First-principles data

crystal & space group & theory & plasma frequency [eV] & rms Fermi velocity [×10⁵ m/s] & resistivity times mean free path [×10⁻¹⁶ Ω m²] & lowest plasma frequency [eV] & highest plasma frequency [eV] & resistivity times mean free path along best axis [×10⁻¹⁶ Ω m²] \\
\hline
Y2Cu2Ag & P4/mbm & r2SCAN meta-GGA & 4.09 & 3.97 & 13.6 & 4.01 & 4.24 & 11.3 \\
Mg$_{3}$Rh$_{4}$Ge & #123 & r2SCAN meta-GGA & 5.69 & 7.59 & 12.1 & 5.20 & 5.92 & 11.1 \\
Zr$_{3}$TiCu$_{2}$ & #123 & r2SCAN meta-GGA & 3.56 & 2.98 & 12.8 & 2.75 & 3.90 & 10.7 \\
La$_{2}$Ga$_{2}$Si & #63 & r2SCAN meta-GGA & 2.86 & 4.10 & 26.2 & 1.76 & 3.83 & 14.3 \\
Ti$_{2}$S & #58 & r2SCAN meta-GGA & 2.20 & 2.12 & 23.0 & 1.86 & 2.66 & 15.4 \\
Ni$_{15}$Zn$_{4}$Al & #123 & r2SCAN meta-GGA & 4.66 & 3.82 & 10.3 & 4.29 & 4.83 & 9.43 \\
Y4Pd5Pt & C2/m & r2SCAN meta-GGA & 3.51 & 4.61 & 19.6 & 3.07 & 3.85 & 17.0 \\
Sc3Rh2Zn & P4/mmm & r2SCAN meta-GGA & 4.42 & 5.49 & 14.7 & 4.39 & 4.48 & 14.5 \\
Rh$_{3}$Pd & #123 & r2SCAN meta-GGA & 7.25 & 4.38 & 4.57 & 6.64 & 7.54 & 4.22 \\
YMgInAl & #47 & r2SCAN meta-GGA & 5.03 & 8.62 & 17.5 & 4.89 & 5.11 & 16.9 \\
SrCa$_{2}$PuSe$_{4}$ & #10 & r2SCAN+rVV10 & 1.54 & 3.23 & 76.1 & 1.40 & 1.61 & 67.6 \\
CuNb$_{2}$Se$_{4}$ & #156 & r2SCAN+rVV10 & 2.26 & 3.05 & 30.4 & 0.55 & 2.74 & 20.8 \\
La$_{10}$In$_{3}$Te$_{3}$ & #189 & r2SCAN meta-GGA & 1.44 & 1.88 & 49.7 & 1.35 & 1.60 & 42.2 \\
Pt$_{5}$ZnAs & #123 & r2SCAN meta-GGA & 4.21 & 4.82 & 15.1 & 4.13 & 4.25 & 14.7 \\
Th7Ru3 & P63mc & r2SCAN meta-GGA & 2.07 & 2.18 & 27.1 & 1.80 & 2.20 & 24.6 \\
LaRh$_{6}$P$_{4}$ & #187 & r2SCAN meta-GGA & 2.75 & 3.03 & 21.6 & 2.50 & 3.19 & 16.7 \\
ScIrIn & #189 & r2SCAN meta-GGA & 3.48 & 3.79 & 17.7 & 3.27 & 3.88 & 14.7 \\
Ni2B & C2/m & r2SCAN meta-GGA & 4.20 & 3.69 & 11.1 & 3.87 & 4.52 & 9.91 \\
AuTaTe$_{5}$ & #63 & r2SCAN+rVV10 & 3.74 & 7.05 & 26.9 & 1.02 & 4.95 & 15.3 \\
ZrPtSi$_{3}$ & #10 & r2SCAN meta-GGA & 3.20 & 5.08 & 26.9 & 2.28 & 3.69 & 20.6 \\
Mg$_{4}$PdBi & #15 & r2SCAN meta-GGA & 3.47 & 5.73 & 25.6 & 2.85 & 4.19 & 20.0 \\
Zr$_{3}$Pd$_{7}$Si$_{4}$ & #12 & r2SCAN meta-GGA & 2.44 & 2.70 & 24.2 & 2.23 & 2.62 & 21.3 \\
CuFe(PO$_{4}$)$_{2}$ & #1 & r2SCAN+U & 0.35 & 0.74 & 336 & 0.18 & 0.53 & 159 \\
Ca$_{3}$Ag$_{2}$Ge & #164 & r2SCAN meta-GGA & 3.38 & 5.74 & 27.0 & 3.23 & 3.45 & 25.6 \\